DFT results

Task: estimate the HSE06 result for SnSi2O6 [C222, No. 21] (remark: doubtful: the cell and its end members may not have kept one structure).
Answer: mixing energy relative to SiO2 and SnO2 in the P6222 structure 1.216 meV per atom